Computed values

According to the study of adsorption in the RPA (on RPBE's orbitals and structures), the (0001) facet of zeta-phase C$_{3}$Ta$_{4}$ (sites: 2) has a RPA energy of CO bound to a single surface atom minus that at its lowest-energy other site of 0.17 eV.
At the the study of a defect (r²SCAN, against HSE06's band edges, with one trapped carrier's self-interaction removed) level, an aluminum-for-silicon substitution in X2-O$_{5}$SiY$_{2}$ shows a defect formation energy for a midgap Fermi level, minimized over the allowed atomic chemical potentials of -0.01 eV.
According to r2SCAN, Au$_{3}$Pt$_{2}$Y (space group Imm2) has a modulus of elasticity in shear of 52 GPa and a modulus of elasticity in tension of 140 GPa.
According to r2SCAN, the (110) surface of Ti3GaN (space group Pm-3m) has a work function φ of 2.9 eV.